Within BLYP, the PbClBr (110) surface in Pnma (3.9 Å thin film) is found to have a conduction band minimum below the vacuum level of 3.6 eV. the Pb3Sn2Se2Te3 (11-20) surface in R3m (8.8 Å thin film) was studied in vdW-DF-cx, where its conduction band minimum below the vacuum level equals 3.9 eV.